{"compound": "UAsTe", "space_group": "P4/nmm", "method": "r2SCAN+rVV10", "plasma frequency [eV]": 3.55, "r.m.s. Fermi speed [×10⁵ m/s]": 4.30, "ρλ [×10⁻¹⁶ Ω m²]": 29.4, "minimum plasma frequency [eV]": 0.65, "largest principal plasma frequency [eV]": 4.32, "product of resistivity and electron mean free path along the most favourable axis [×10⁻¹⁶ Ω m²]": 20.6}
{"compound": "Zr2CoRh", "space_group": "P2_1/m", "method": "DFT-r2SCAN", "plasma frequency [eV]": 2.25, "r.m.s. Fermi speed [×10⁵ m/s]": 2.61, "ρλ [×10⁻¹⁶ Ω m²]": 26.8, "minimum plasma frequency [eV]": 2.00, "largest principal plasma frequency [eV]": 2.47, "product of resistivity and electron mean free path along the most favourable axis [×10⁻¹⁶ Ω m²]": 22.1}
{"compound": "Sc2MgAl", "space_group": "P4/mmm", "method": "DFT-r2SCAN", "plasma frequency [eV]": 4.07, "r.m.s. Fermi speed [×10⁵ m/s]": 4.42, "ρλ [×10⁻¹⁶ Ω m²]": 13.7, "minimum plasma frequency [eV]": 4.01, "largest principal plasma frequency [eV]": 4.17, "product of resistivity and electron mean free path along the most favourable axis [×10⁻¹⁶ Ω m²]": 13.2}
{"compound": "CuAu6Ga", "space_group": "I4/mmm", "method": "DFT-r2SCAN", "plasma frequency [eV]": 7.44, "r.m.s. Fermi speed [×10⁵ m/s]": 11.6, "ρλ [×10⁻¹⁶ Ω m²]": 10.7, "minimum plasma frequency [eV]": 6.50, "largest principal plasma frequency [eV]": 7.87, "product of resistivity and electron mean free path along the most favourable axis [×10⁻¹⁶ Ω m²]": 9.51}
{"compound": "MgMnGa2", "space_group": "P4/mmm", "method": "DFT-r2SCAN", "plasma frequency [eV]": 5.52, "r.m.s. Fermi speed [×10⁵ m/s]": 8.46, "ρλ [×10⁻¹⁶ Ω m²]": 14.5, "minimum plasma frequency [eV]": 5.42, "largest principal plasma frequency [eV]": 5.73, "product of resistivity and electron mean free path along the most favourable axis [×10⁻¹⁶ Ω m²]": 13.9}
{"compound": "ordered Sc2Mg0.5Zn2.5", "space_group": "P4/mmm", "method": "DFT-r2SCAN", "plasma frequency [eV]": 3.68, "r.m.s. Fermi speed [×10⁵ m/s]": 3.82, "ρλ [×10⁻¹⁶ Ω m²]": 15.6, "minimum plasma frequency [eV]": 3.16, "largest principal plasma frequency [eV]": 3.91, "product of resistivity and electron mean free path along the most favourable axis [×10⁻¹⁶ Ω m²]": 13.9}
{"compound": "CaCu5Si2", "space_group": "Immm", "method": "DFT-r2SCAN", "plasma frequency [eV]": 5.75, "r.m.s. Fermi speed [×10⁵ m/s]": 7.26, "ρλ [×10⁻¹⁶ Ω m²]": 11.2, "minimum plasma frequency [eV]": 5.41, "largest principal plasma frequency [eV]": 6.08, "product of resistivity and electron mean free path along the most favourable axis [×10⁻¹⁶ Ω m²]": 10.1}
{"compound": "Ba6Ga5", "space_group": "Immm", "method": "DFT-r2SCAN", "plasma frequency [eV]": 1.59, "r.m.s. Fermi speed [×10⁵ m/s]": 3.09, "ρλ [×10⁻¹⁶ Ω m²]": 68.0, "minimum plasma frequency [eV]": 1.15, "largest principal plasma frequency [eV]": 1.90, "product of resistivity and electron mean free path along the most favourable axis [×10⁻¹⁶ Ω m²]": 48.1}
{"compound": "Sc5IrPt2In2", "space_group": "P4/mbm", "method": "DFT-r2SCAN", "plasma frequency [eV]": 2.80, "r.m.s. Fermi speed [×10⁵ m/s]": 3.09, "ρλ [×10⁻¹⁶ Ω m²]": 21.6, "minimum plasma frequency [eV]": 2.78, "largest principal plasma frequency [eV]": 2.84, "product of resistivity and electron mean free path along the most favourable axis [×10⁻¹⁶ Ω m²]": 20.4}
{"compound": "La3Pd2In9", "space_group": "Immm", "method": "DFT-r2SCAN", "plasma frequency [eV]": 3.07, "r.m.s. Fermi speed [×10⁵ m/s]": 4.98, "ρλ [×10⁻¹⁶ Ω m²]": 27.7, "minimum plasma frequency [eV]": 2.19, "largest principal plasma frequency [eV]": 3.57, "product of resistivity and electron mean free path along the most favourable axis [×10⁻¹⁶ Ω m²]": 21.1}
{"compound": "NbCrB", "space_group": "Pnma", "method": "DFT-r2SCAN", "plasma frequency [eV]": 3.24, "r.m.s. Fermi speed [×10⁵ m/s]": 3.36, "ρλ [×10⁻¹⁶ Ω m²]": 16.9, "minimum plasma frequency [eV]": 2.74, "largest principal plasma frequency [eV]": 3.53, "product of resistivity and electron mean free path along the most favourable axis [×10⁻¹⁶ Ω m²]": 14.3}
{"compound": "PtTe", "space_group": "P4_2/mmc", "method": "r2SCAN+rVV10", "plasma frequency [eV]": 0.97, "r.m.s. Fermi speed [×10⁵ m/s]": 3.07, "ρλ [×10⁻¹⁶ Ω m²]": 172, "minimum plasma frequency [eV]": 0.80, "largest principal plasma frequency [eV]": 1.23, "product of resistivity and electron mean free path along the most favourable axis [×10⁻¹⁶ Ω m²]": 107}
{"compound": "Li5IrO6", "space_group": "C2/m", "method": "DFT-r2SCAN", "plasma frequency [eV]": 1.37, "r.m.s. Fermi speed [×10⁵ m/s]": 1.43, "ρλ [×10⁻¹⁶ Ω m²]": 39.3, "minimum plasma frequency [eV]": 1.07, "largest principal plasma frequency [eV]": 1.73, "product of resistivity and electron mean free path along the most favourable axis [×10⁻¹⁶ Ω m²]": 27.2}
{"compound": "CrNi6Al", "space_group": "P4/mmm", "method": "DFT-r2SCAN", "plasma frequency [eV]": 3.24, "r.m.s. Fermi speed [×10⁵ m/s]": 2.21, "ρλ [×10⁻¹⁶ Ω m²]": 13.2, "minimum plasma frequency [eV]": 2.74, "largest principal plasma frequency [eV]": 3.46, "product of resistivity and electron mean free path along the most favourable axis [×10⁻¹⁶ Ω m²]": 11.6}
{"compound": "Ba2PdIn3", "space_group": "Cm", "method": "DFT-r2SCAN", "plasma frequency [eV]": 2.62, "r.m.s. Fermi speed [×10⁵ m/s]": 5.44, "ρλ [×10⁻¹⁶ Ω m²]": 41.5, "minimum plasma frequency [eV]": 1.74, "largest principal plasma frequency [eV]": 3.09, "product of resistivity and electron mean free path along the most favourable axis [×10⁻¹⁶ Ω m²]": 26.9}
{"compound": "NpB2", "space_group": "P6/mmm", "method": "DFT-r2SCAN", "plasma frequency [eV]": 4.16, "r.m.s. Fermi speed [×10⁵ m/s]": 3.62, "ρλ [×10⁻¹⁶ Ω m²]": 11.5, "minimum plasma frequency [eV]": 3.99, "largest principal plasma frequency [eV]": 4.50, "product of resistivity and electron mean free path along the most favourable axis [×10⁻¹⁶ Ω m²]": 10.3}